Computed values

Task: estimate the DFT (PBEsol) result for delafossite ScCuO2 (R-3m) (+1.5% biaxial strain in the (11-20) plane) (remark: without LO-TO splitting).
Answer: highest-frequency Γ mode without LO–TO splitting 665 cm⁻¹